Computed values

In the lab, unstrained FeCO3 (siderite, R-3c) shows a = 4.72, c = 15.46 Å (about 95% FeCO3) and a density of 3.96 g/cm³ (pure FeCO3). r2SCAN predicts that siderite (FeCO$_3$) (+3% uniaxial strain along [1-100]) has a unit-cell parameter a of 4.787 Å, a lattice parameter c of 15.10 Å, a D$_{calc}$ of 3.958 g/cm³, a mean nearest-neighbour (NN) spacing of 1.448 Å, a smallest first-neighbour distance of oxygen of 1.283 Å and a longest center-to-vertex distance in the O coordination polyhedron of 1.297 Å.
PBE+D3(BJ) gives InNaBr$_4$ (space group P3m1, No. 156) a unit-cell parameter a of 4.153 Å, a lattice parameter c of 11.08 Å, a D$_{calc}$ of 4.590 g/cm³, a mean nearest-neighbour (NN) spacing of 2.876 Å, a smallest first-neighbour distance of bromine of 2.841 Å and a longest center-to-vertex distance in the Br coordination polyhedron of 3.309 Å.